Simulation summary

Cl substituting for Co at the coincidence interface of CoAl(110) with Si-terminated 3C-SiC(111) (one solute atom per 0.90 nm², matched at 8:11 surface cells, rotated by 12.4°, SiC strained by 3.1% and -3.3%) was studied in RPBE (remark: not checked against measurements; an idealized interface, with no sites tried inside the SiC; the host has moments that may be an artifact; the interface was relaxed in a higher electronic state; the solute relaxes over 1 Å off that site), where its lowest segregation energy, referenced to a substitutional site in bulk CoAl (negative values favour segregation) equals -3.16 eV.